DFT results

Crystal  Method  E_form vs. the atom in crystalline Si [eV]
Si hopping along Si³⁺-O-Si³⁺ at a Si(111)/SiO2 interface, model A (across 14: Si-O-Si 136°)  HSE06 (VASP, on relaxed structures, arrangements: 3)  3.83